| Compound | Symmetry | Case | Method | Shortest distance between the two I atoms [Å] |
|---|---|---|---|---|
| Pt6Te7I | Pm | middle pair | r2SCAN | 4.002 |